compound  case  functional  remark  result
hydrolytic cleavage of the aluminum–oxygen bond of the Al₂O₃ model compound AlF₂(H₂O)-OAl(OH)₂(H₂O) by H₃O⁺ in aqueous acid  3 extra explicit H2O, [etchant] = 1 M, hydrolysis pathway  r2SCAN-D4/SMD//B3LYP-D4  this method missed its lab check; the metal has fewer neighbors than in many solids, so may react far more easily than its film; the metal may hold too few waters; ωB97M-V's barriers on metals are below measured ones; forms with a further bridge, which can be much lower, were left out  Gibbs energy barrier at 25 °C (largest rise from the reactants or any minimum reached first) 51.8 kJ/mol; log10 of the Eyring rate per bond in s⁻¹ (25 °C, 1 mol/L of etchant) 3.7
P–F bond cleavage in [PH(O)₂-F]⁻ by OH⁻ in aqueous solution  3 extra explicit H2O, [etchant] = 1 M, direct route, no adduct  LC-ωPBE-D3(BJ)/SMD//B3LYP-D4  this method missed its lab check; continuum solvation is poor at so high a charge  Gibbs energy barrier at 25 °C (largest rise from the reactants or any minimum reached first) 87.2 kJ/mol; log10 of the Eyring rate per bond in s⁻¹ (25 °C, 1 mol/L of etchant) -2.5
the aqueous cleavage of the Si-N bond of Si(NH2)3-NHCH3 (a cluster model of SiCN) by HF  3 further explicit waters, etchant at 1 mol/L, associative path  LC-ωPBE-D3(BJ)/SMD//B3LYP-D4  this method missed its lab check; ωB97M-V's Si-N barriers are far below those from measured etch rates  Gibbs energy barrier at 25 °C (largest rise from the reactants or any minimum reached first) 31.3 kJ/mol; log10 of the Eyring rate per bond in s⁻¹ (25 °C, 1 mol/L of etchant) 7.3
Ge–Si oxidation by Cl₂(aq) in SiGe modeled as the Ge(SiH₃)(OH)₂-SiH₃ cluster  oxidation by a one-step mechanism, 1 mol dm⁻³ etchant, 3 explicit water molecules added  PBE0-D3(BJ)/SMD//B3LYP-D4  this method missed its lab check; ωB97M-V's barriers for Ge and SiGe are far above those from measured etch rates  Gibbs energy barrier at 25 °C (largest rise from the reactants or any minimum reached first) 55.4 kJ/mol; log10 of the Eyring rate per bond in s⁻¹ (25 °C, 1 mol/L of etchant) 3.1
the aqueous cleavage of the Si-O bond of Si(OH)2-O in the ring Si(OH)2O(Si(OH)2O)2 (a cluster model of strained SiO2) by H3PO4  3 further explicit waters, etchant at 1 mol/L, associative path  PBE0-D3(BJ)/SMD//B3LYP-D4  this method missed its lab check  Gibbs energy barrier at 25 °C (largest rise from the reactants or any minimum reached first) 74.6 kJ/mol; log10 of the Eyring rate per bond in s⁻¹ (25 °C, 1 mol/L of etchant) -0.3
aqueous cleavage of the Ge-O bond of Ge(GeH3)3-OH (a cluster model of germanium) by HF2⁻  associative pathway, 3 additional explicit waters, etchant concentration 1 mol/L  LC-ωPBE-D3(BJ)/SMD//B3LYP-D4  this method missed its lab check  Gibbs energy barrier at 25 °C (largest rise from the reactants or any minimum reached first) 56.7 kJ/mol; log10 of the Eyring rate per bond in s⁻¹ (25 °C, 1 mol/L of etchant) 2.9
B–O bond cleavage in B(OH)₂-OSi(OH)₃ (a borosilicate glass cluster model) by HF₂⁻ in aqueous solution  associative pathway, 3 additional explicit waters, etchant concentration 1 mol/L  ωB97M-V/SMD//B3LYP-D4  this method missed its lab check; a lower path may exist  Gibbs energy barrier at 25 °C (largest rise from the reactants or any minimum reached first) 34.0 kJ/mol; log10 of the Eyring rate per bond in s⁻¹ (25 °C, 1 mol/L of etchant) 6.8; log10 of the second-order Eyring rate constant per bond in L mol⁻¹ s⁻¹ (25 °C, dilute limit) 6.8
the aqueous cleavage of the Sn-O bond of Sn(OH)3-OSn(OH)2CH3 (a cluster model of a tin-oxo resist) by H2O2 (keeping its O-O bond)  3 further explicit waters, etchant at 1 mol/L, a path on which the metal first binds the new group  r2SCAN-D4/SMD//B3LYP-D4  this method missed its lab check; rough, as its top isn't a saddle; the metal has fewer neighbors than in many solids, so may react far more easily than its film; the metal may hold too few waters; ωB97M-V's barriers on metals are below measured ones; forms with a further bridge, which can be much lower, were left out  Gibbs energy barrier at 25 °C (largest rise from the reactants or any minimum reached first) 41.7 kJ/mol; log10 of the Eyring rate per bond in s⁻¹ (25 °C, 1 mol/L of etchant) 5.5
aqueous cleavage of the Si-H bond of SiH(SiH3)2-H (a cluster model of silicon) by HF2⁻ with NH4⁺  with 3 extra water molecules treated explicitly, 1 mol L⁻¹ preassembled etchant, via an associative pathway  ωB97M-V/SMD//B3LYP-D4  this method missed its lab check  Gibbs energy barrier at 25 °C (largest rise from the reactants or any minimum reached first) 83.3 kJ/mol; log10 of the Eyring rate per bond in s⁻¹ (25 °C, 1 mol/L of preassociated etchant) -1.8
Ge–H bond scission by HF(aq) in the Ge(SiH₃)₂F–H cluster model of SiGe  associative pathway, 3 additional explicit waters, etchant concentration 1 mol/L  r2SCAN-D4/SMD//B3LYP-D4  this method missed its lab check; ωB97M-V's barriers for Ge and SiGe are far above those from measured etch rates  Gibbs energy barrier at 25 °C (largest rise from the reactants or any minimum reached first) 101.8 kJ/mol; log10 of the Eyring rate per bond in s⁻¹ (25 °C, 1 mol/L of etchant) -5.0
the aqueous cleavage of the Si-N bond of Si(NHSiH3)2(OH)-NHSiH3 (a cluster model of silicon nitride) by water (helped by NH4⁺)  3 further explicit waters, etchant at 1 mol/L, associative path  LC-ωPBE-D3(BJ)/SMD//B3LYP-D4  this method missed its lab check; ωB97M-V's Si-N barriers are far below those from measured etch rates  Gibbs energy barrier at 25 °C (largest rise from the reactants or any minimum reached first) 88.7 kJ/mol; log10 of the Eyring rate per bond in s⁻¹ (25 °C, 1 mol/L of etchant) -2.7
Si-O cleavage by aqueous HF/CH3COOH in a Si(OH)₂F-OSi(OH)₃ cluster representing SiO₂  with 3 extra waters treated explicitly, 1 mol L⁻¹ preassembled etchant, via an associative path other than the lowest path identified  PBE0-D3(BJ)/SMD//B3LYP-D4  this method missed its lab check  Gibbs energy barrier at 25 °C (largest rise from the reactants or any minimum reached first) 42.6 kJ/mol
the aqueous oxidation of the Si-Ge bond of SiHF2-GeH3 (a cluster model of SiGe) by H2O2  3 further explicit waters, etchant at 1 mol/L, multistep oxidation  LC-ωPBE-D3(BJ)/SMD//B3LYP-D4  this method missed its lab check; ωB97M-V's barriers for Ge and SiGe are far above those from measured etch rates  Gibbs energy barrier at 25 °C (largest rise from the reactants or any minimum reached first) 78.1 kJ/mol; log10 of the Eyring rate per bond in s⁻¹ (25 °C, 1 mol/L of etchant) -0.9
the aqueous cleavage of the Si-N bond of Si(NH2)3-N(SiH3)2 (a cluster model of silicon nitride) by NH2OH (by its O)  3 further explicit waters, etchant at 1 mol/L, associative path  LC-ωPBE-D3(BJ)/SMD//B3LYP-D4  this method missed its lab check; ωB97M-V's Si-N barriers are far below those from measured etch rates  Gibbs energy barrier at 25 °C (largest rise from the reactants or any minimum reached first) 73.9 kJ/mol; log10 of the Eyring rate per bond in s⁻¹ (25 °C, 1 mol/L of etchant) -0.2
rupture of the Si–N linkage of Si(NHSiH₃)₃–NH₂ (a molecular model of silicon nitride) by HF and H₃O⁺ acting together in water  with 3 extra water molecules treated explicitly, 1 mol L⁻¹ preassembled etchant, via an associative pathway  ωB97M-V/SMD//B3LYP-D4  this method missed its lab check; ωB97M-V's Si-N barriers are far below those from measured etch rates  Gibbs energy barrier at 25 °C (largest rise from the reactants or any minimum reached first) 40.6 kJ/mol; log10 of the Eyring rate per bond in s⁻¹ (25 °C, 1 mol/L of preassociated etchant) 5.7
aqueous cleavage of the Si-N bond of Si(NH2)2(OH)-NHSiH3 (a cluster model of silicon nitride) by HO2⁻ (keeping its O-O bond)  microsolvated by 3 extra waters, 1 mol/L etchant, associative route, not the most favorable path found  r2SCAN-D4/SMD//B3LYP-D4  this method missed its lab check; ωB97M-V's Si-N barriers are far below those from measured etch rates  Gibbs energy barrier at 25 °C (largest rise from the reactants or any minimum reached first) 44.6 kJ/mol
aqueous reaction of H₂SO₄ with Ti(OH)₃-NHTi(OH)₃ (a model cluster for the oxidised surface of titanium nitride) that breaks the Ti–N bond  extra explicit H2O: 3, etchant: 1 M and pre-associated, path: alternative to the lowest found, first step: metal binds the incoming group  r2SCAN-D4/SMD//B3LYP-D4  this method missed its lab check; the metal has fewer neighbors than in many solids, so may react far more easily than its film; the metal may hold too few waters; ωB97M-V's barriers on metals are below measured ones; forms with a further bridge, which can be much lower, were left out  Gibbs energy barrier at 25 °C (largest rise from the reactants or any minimum reached first) 46.4 kJ/mol
aqueous reaction of water with the SiO₂ model cluster Si(OSiH₃)F₂-OSiH₃ that breaks the Si–O bond  associative mechanism, in pure water, 3 extra water molecules treated explicitly  ωB97M-V/SMD//B3LYP-D4  this method missed its lab check  Gibbs energy barrier at 25 °C (largest rise from the reactants or any minimum reached first) 43.2 kJ/mol; log10 of the Eyring rate per bond in s⁻¹ (25 °C, in pure water) 5.2
oxidation of the Si–Ge bond in Si(GeH₃)(OH)₂-GeH₃ (a cluster model of SiGe) by aqueous H₂O₂ in the presence of H₃O⁺  3 additional explicit water molecules, 1 M preassociated etchant, stepwise oxidation  r2SCAN-D4/SMD//B3LYP-D4  this method missed its lab check; ωB97M-V's barriers for Ge and SiGe are far above those from measured etch rates  Gibbs energy barrier at 25 °C (largest rise from the reactants or any minimum reached first) 48.4 kJ/mol; log10 of the Eyring rate per bond in s⁻¹ (25 °C, 1 mol/L of preassociated etchant) 4.3
the aqueous cleavage of the Zr-O bond of Zr(OH)3-OSi(OH)3 (a cluster model of a silicate of Zr) by F⁻  3 further explicit waters, etchant at 1 mol/L, a path on which the metal first binds the new group  LC-ωPBE-D3(BJ)/SMD//B3LYP-D4  this method missed its lab check; the metal has fewer neighbors than in many solids, so may react far more easily than its film; the metal may hold too few waters; ωB97M-V's barriers on metals are below measured ones; forms with a further bridge, which can be much lower, were left out  Gibbs energy barrier at 25 °C (largest rise from the reactants or any minimum reached first) 49.1 kJ/mol; log10 of the Eyring rate per bond in s⁻¹ (25 °C, 1 mol/L of etchant) 4.2
reaction of the silicon oxynitride model cluster Si(NH₂)₃-OSiH₃ with HF in water to break the Si–O bond  microsolvated by 3 extra waters, 1 mol/L etchant, associative route, not the most favorable path found  DLPNO-CCSD(T)/CBS//B3LYP-D4 plus ωB97M-V/SMD solvation  this method missed its lab check  Gibbs energy barrier at 25 °C (largest rise from the reactants or any minimum reached first) 82.5 kJ/mol
Si–Ge oxidation by H₂O₂(aq) in SiGe modeled as the SiH₃-GeH₃ cluster  extra explicit H2O: 3, etchant: 1 mol/L, reaction type: multistep oxidation  LC-ωPBE-D3(BJ)/SMD//B3LYP-D4  this method missed its lab check; ωB97M-V's barriers for Ge and SiGe are far above those from measured etch rates  Gibbs energy barrier at 25 °C (largest rise from the reactants or any minimum reached first) 156.3 kJ/mol; log10 of the Eyring rate per bond in s⁻¹ (25 °C, 1 mol/L of etchant) -14.6
aqueous Ge–Ge hydrolysis of the germanium model cluster Ge(GeH₃)F₂–GeH₃  alt. to lowest path found, associative mechanism, pure H₂O, 3 additional explicit H₂O  ωB97M-V/SMD//B3LYP-D4  this method missed its lab check; ωB97M-V's barriers for Ge and SiGe are far above those from measured etch rates  Gibbs energy barrier at 25 °C (largest rise from the reactants or any minimum reached first) 148.6 kJ/mol
aqueous-phase germanium–silicon bond oxidation of Ge(OSiH₃)₂(SiH₃)-SiH₃ (a model cluster for SiGe covered by its native oxide) with peracetic acid as the oxidizer  extra explicit H2O: 3, etchant: 1 mol/L, reaction type: multistep oxidation  r2SCAN-D4/SMD//B3LYP-D4  this method missed its lab check; ωB97M-V's barriers for Ge and SiGe are far above those from measured etch rates  Gibbs energy barrier at 25 °C (largest rise from the reactants or any minimum reached first) 73.0 kJ/mol; log10 of the Eyring rate per bond in s⁻¹ (25 °C, 1 mol/L of etchant) 0.0